DFT results

Compound	Space group	Case	Theory	Remark	Result
PdNiGe$_2$	P2$_1$/m	-	PBEsol	-	crystallographic density D$_x$ 8.879 g/cm^3; average nearest-neighbor distance 2.387 Å; unit cell dimension a 5.521 Å; b lattice parameter 3.509 Å; c lattice constant 5.992 Å; β (conventional cell) 90.29 deg
Co$_3$Ni$_2$Si$_{10}$	C2/m	[010] axis strained uniaxially by +1.5%	SCAN	-	density of electronic states g(E) within roughly 0.4 eV on either side of the Fermi level 0.208 states/eV per atom
Zr$_6$GaSn	P$\bar{6}$m2	at the lattice parameters of Ti$_6$GaSn	PBE	-	density of electronic states g(E) within roughly 0.2 eV on either side of the Fermi level 0.562 states/eV per atom
GeZr$_2$TiO$_8$	I$\bar{4}$	at the lattice parameters of HfZr$_2$TiO$_8$	PBEsol	-	average nearest-neighbor distance 1.889 Å; mean distance d$_{avg}$ of the 4 nearest atoms from the Ge site 1.792 Å
ordered Hf$_{1.5}$Zr$_{0.5}$NbN$_3$	P3m1	(0001) biaxial strain, ε = +1.2%	PBE	-	volume per atom 11.6 A^3/atom
Sc$_2$S$_2$Se	P$\bar{3}$m1	-	r²SCAN+rVV10	doubtful: it includes the strain energy of another functional's geometry	E$_f$ -1.74 eV atom⁻¹
CuCr4VS8	F-43m	+3% biaxial strain in the (001) plane, other dimensions held	PBE	not the ground state	average nearest-neighbor distance 2.374 Å; minimum first-shell distance around Cr 2.392 Å; distance from chromium to the furthest atom in its first coordination sphere 2.504 Å
Ru$_2$FeNi	C2/m	(001) biaxial strain, ε = -1.2%	PBE	-	total magnetic moment per atom 0.52 μ_B/atom